First-principles data

compound, symmetry, case, method, remark, result
La6PtSe5, #12, "substitutional Sr impurity at the La site (site 1 of 2), 1 in 18", HSE06, -, electronic DOS in a window of about ±0.4 eV centered on the Fermi energy 0.473 states/eV per atom
Hf2TiCu4Si4, C2/m, -, TM, -, electronic DOS in a window of about ±0.4 eV centered on the Fermi energy 0.431 states/eV per atom
GdCuAl4Ge2, #12, -, HISS, -, electronic DOS in a window of about ±0.4 eV centered on the Fermi energy 0.135 states/eV per atom; spin polarisation in the vicinity of the Fermi level 11.62 %; maximum atom-resolved spin moment 7.100 μB
Cs2PdH2, #139, "substitutional Ba impurity at the Cs site, 1 in 10", r2SCAN, -, lattice parameter a 4.462 Å; unit cell dimension c 13.33 Å; average distance from the impurity site to the 5 nearest atoms 2.909 Å; volume change per atom -1.744 %
CoIn8, #157, "neutral vacancy on the In sublattice (next to 2 Co and 8 In), 27-atom cell, In-rich", r2SCAN+rVV10, -, ΔEf 1.00 eV
NaBC, #187, "substitutional Ge impurity at the B site, 1 in 12", HSE06, doubtful, cell spin magnetic moment 0.000 μB; maximum atom-resolved spin moment 0.000 μB
Fe13Co3, #123, "neutral Fe-on-Co antisite (site 1 of 3), 32-atom cell", PBEsol+DMFT, -, largest lasting magnetic moment of any d shell in the paramagnetic regime 1.918 μB; instantaneous d-shell moment (maximum over sites) 2.404 μB
Ti4Co5Ag, P4/mmm, -, PBEsol, -, electronic DOS in a window of about ±0.2 eV centered on the Fermi energy 0.806 states/eV per atom
Ag2Cu7(001) surface, #71, 12.5 Å film, PBEsol, -, work function 4.27 eV
BaPdP, #187, -, r2SCAN, -, enthalpy of formation -1.08 eV per atom
AgCu, #129, -, r2SCAN, -, enthalpy of formation 0.05 eV per atom
Zr5SnSb2, #15, "substitutional Zn impurity at the Sn site, 1 in 4", r2SCAN, -, electronic DOS in a window of about ±0.4 eV centered on the Fermi energy 0.687 states/eV per atom
MgSn4Se5, C2/m, "Bi substituting for Sn (site 2 of 2), 1 in 12", r2SCAN, -, electronic DOS in a window of about ±0.4 eV centered on the Fermi energy 0.177 states/eV per atom
Y2RuNi3Ga4, #115, -, SG4, -, electronic DOS in a window of about ±0.4 eV centered on the Fermi energy 0.597 states/eV per atom
Ga2Al2N3P, #160, -, PBEsol, -, electronic DOS in a window of about ±0.2 eV centered on the Fermi energy 0.100 states/eV per atom; modulus of rigidity (Hill average) 64.49 GPa; isotropic Young's modulus in the Voigt–Reuss–Hill (VRH) scheme 168.0 GPa; elastic tensor component C11 231.8 GPa; elastic tensor component C12 72.00 GPa; elastic tensor component C13 95.67 GPa
ZnRe2O8, #164, "nanosheet, 1 layer", r2SCAN+D3(BJ), -, electron affinity 4.66 eV